Computed values

PBEsol at r2SCAN's lattice predicts that B on Be's site next to interstitial H in wurtzite BeO [P63mc] (charge -2, C1 symmetry) has a length of the defect's B-H bond of 1.159 Å.